First-principles data

1. MoSi5C6 (space group #156), neutral V_Si defect (site 4 of 5), 48-atom supercell: GFN1-xTB (tight binding) density of states within about 0.4 eV of the Fermi level 0.266 states/eV per atom
2. (001) Hf4NO surface (space group #14), film 14.0 angstroms in thickness: r2SCAN meta-GGA work function 3.87 eV
3. Fe4TiSi3 (space group P4/mmm), neutral Si vacancy (site 3 of 3), 32-atom cell: HSE06 hybrid DFT calculated widest gap near the Fermi level 0.614 eV, calculated gap between filled and empty levels 0.000 eV
4. tantalum carbosulfide (Ta2CS2), Nb_Ta defect in a sheet, site fraction 1/14: DFT-LDA (remark: doubtful: it includes the strain energy of another functional's geometry) substitution energy 0.04 eV